DFT results

formula  symmetry  system  method  result
(001)-oriented orthorhombic Sr₄Ba₃O₇ surface  Immm, #71  a half layer of BaO termination above SrO  r²SCAN  outer atoms move out from slab middle (O) -0.40 Å; outer atoms move out from slab middle (Ba) -0.08 Å
TaCo2B  P21/c  (010) surface, ending in 2 Co over TaB  r²SCAN  outer atoms move out from slab middle (Co) -0.07 Å
Th2O(PO4)2  Cmce  (201) surface, ending in O (out of ThO) over half a plane of O, OP, Th (out of ThO) and O  r²SCAN  outer atoms move out from slab middle (O) -0.22 Å
(100)-oriented orthorhombic Nb₂MgS₄ surface  Pnnm, #58  a half layer of MgNb₂ termination above 2 S, 2 S, MgNb₂ and 2 S  r²SCAN  outer atoms move out from slab middle (Nb) -0.22 Å; outer atoms move out from slab middle (Mg) -1.92 Å